DFT results

Formula & Space group & Case & experimental value & Functional & Static dielectric constant \\
\hline
Sn$_2$CN$_4$ & Aea2, no. 41 & +2.4% uniaxial strain along [001], other dimensions held & - & r2SCAN meta-GGA & 11 \\
chalcopyrite-type CuPN$_2$ & - & - & - & DFT (PBEsol) & 11 \\
lime (CaO) & - & at 12 GPa & CaO (NaCl type, Fm-3m) at ambient pressure: static permittivity = 12 & r2SCAN meta-GGA & 12 \\
BaYBS$_4$ & C2/m, no. 12 & - & - & DFT (PBEsol) & 19 \\